Compound  System  Functional  Bader charge of the reacting Ru atom at the transition state [e]  Bader charge of the reacting Hf atom at the transition state [e]  Bader charge of the reacting O atom at the transition state [e]
bare Ru(0001)  reaction Hf(OtBu)4 → Hf(OtBu)3* + OtBu* (Hf(OtBu)4 = tetrakis(tert-butoxo)hafnium) at a full inhibitor layer of aniline (bound by aniline → C6H6N* + ½ H2; 1.9 per nm²), 1.57 nm² cell  r2SCAN+rVV10  0.19  2.61  -1.15